Task: estimate the LAK on r²SCAN geometries result for an O atom (bonded to 2 Ga and 1 Zn at 1.84 to 2.00 Å) in amorphous InGaZnO$_4$ with a low mass density of 4.75 g cm⁻³ (sample 1, generated by quenching, no defect introduced) (remark: such values missed their lab check; a learned potential made the glass).
Answer: ¹⁷O C_Q -4.37 MHz

Task: estimate the LAK on r²SCAN geometries result for an O atom (bonded to 3 In and 1 Zn; 3.13 Å from the defect) (the lower in coupling of 2 such) at an O vacancy (charge 0; the missing O was bonded to 2 In and 3 Zn; nearest metals Zn at 1.7 Å, In at 2.0 Å, Zn at 2.2 Å, Zn at 2.6 Å and In at 2.6 Å) in In-Zn-O in the amorphous phase (In:Zn at. ratio 1:1) (remark: such values missed their lab check; a learned potential made the glass).
Answer: ¹⁷O C_Q -1.81 MHz

Q: What does r2SCAN give for an O atom (bonded to 1 In and 3 Zn; 3.84 Å from the defect) at interstitial H (charge -1; as a hydroxyl; nearest metals Zn at 2.3 Å, Zn at 2.4 Å, Ga at 2.5 Å, Ga at 2.6 Å and In at 2.6 Å) in amorphous In-Ga-Zn oxide (In:Ga:Zn = 3:1:1) (remark: such values missed their lab check; a learned potential made the glass; it may ionize in a larger cell; metals trap two of the electrons, and in HSE06 such forms are almost never as stable as charge +1)?
A: The ¹⁷O C_Q is 3.25 MHz and the EFG asymmetry parameter η is 0.20.

Task: estimate the HSE06 on r²SCAN geometries result for an O atom (bonded to 3 In and 1 Ga; 2.72 Å from the defect) at an O vacancy (charge 0; the missing O was bonded to 2 In, 1 Ga and 1 Zn; nearest metals Ga at 1.6 Å, In at 1.8 Å, Zn at 2.3 Å, In at 2.7 Å and In at 3.5 Å) in amorphous In-Ga-Zn oxide (In:Ga:Zn = 5:1:6) (remark: such values missed their lab check; a learned potential made the glass; the sign means little, as η is near 1).
Answer: ¹⁷O C_Q 1.40 MHz